Formula  Theory  Energy from the start [eV]
GaN: the GaN(10−10) surface with 1 Mg and 1 O added, structure a90fac  Ours   (PBEsol)  0.10